First-principles data

[PBEsol] UPb2 [Cmmm]: formation enthalpy = 0.26 eV/atom
[PET-OMat-S (machine-learned potential)] CaAl₂Te₄ [#97]: formation enthalpy = -0.77 eV/atom
[r2SCAN] Pt₃Co₃Ni₄ [#156] (remark: doubtful: it includes the strain energy of another functional's geometry): formation enthalpy = 0.04 eV/atom
[r2SCAN] CoAsO4 [C2/m] (remark: doubtful: it includes the strain energy of another functional's geometry): formation enthalpy = -1.29 eV/atom
[LDA] Y2ScIrIn3Sn2 [Amm2] (remark: doubtful: it includes the strain energy of another functional's geometry): formation enthalpy = -0.66 eV/atom
[LDA] Pt₄Ni₃Ga [#139] (remark: doubtful: it includes the strain energy of another functional's geometry): formation enthalpy = -0.25 eV/atom
[LDA] CsKO₂ [#15] (remark: doubtful: it includes the strain energy of another functional's geometry): formation enthalpy = -1.44 eV/atom
[r²SCAN+SOC] Hf₂Zr₂Se₇Te [#8] (remark: doubtful: it includes the strain energy of another functional's geometry): formation enthalpy = -1.49 eV/atom
[BLYP] CaNi₃Si₂ [#191]: formation enthalpy = -0.50 eV/atom
[PET-OMat-S (machine-learned potential)] HfZrTiSe₆ [#149] (remark: doubtful: it includes the strain energy of another functional's geometry): formation enthalpy = -1.25 eV/atom
[BLYP] SrCa₃Au₄ [#156] (remark: doubtful: it includes the strain energy of another functional's geometry): formation enthalpy = -0.75 eV/atom
[r²SCAN-L] Nb3Al2 [P4/mbm]: formation enthalpy = -0.33 eV/atom
[PBEsol] Lu₂C₃N₆ [#12]: formation enthalpy = -0.80 eV/atom
[SG4] Ba₂C₂Br [#15] (remark: doubtful: it includes the strain energy of another functional's geometry): formation enthalpy = -0.66 eV/atom
[N12] CeIrCoSi₂ [#22] (remark: doubtful: it includes the strain energy of another functional's geometry): formation enthalpy = -1.08 eV/atom
[PBEsol] Rh₇Al [#225]: formation enthalpy = -0.27 eV/atom
[r2SCAN] ErZn₅ [#191]: formation enthalpy = -0.37 eV/atom
[optB88-vdW] MoCu3 [Pm-3n] (remark: doubtful: it includes the strain energy of another functional's geometry): formation enthalpy = 0.54 eV/atom
[r2SCAN] AlGaSSe₂ [#9]: formation enthalpy = -0.91 eV/atom
[MS0] V3Se2Te4 [P3m1] (remark: doubtful: it includes the strain energy of another functional's geometry): formation enthalpy = -0.47 eV/atom
[PBEsol] Y₆SiGe₅ [#5]: formation enthalpy = -0.96 eV/atom
[MACE-MPA-0 (machine-learned potential)] CoPtNi3Al5 [I4/mmm]: formation enthalpy = -0.70 eV/atom
[r2SCAN] La₃Se₂S [#71]: formation enthalpy = -2.32 eV/atom
[SevenNet-0+D3(BJ) (machine-learned potential)] SnSi5N8 [F-43m]: formation enthalpy = -0.85 eV/atom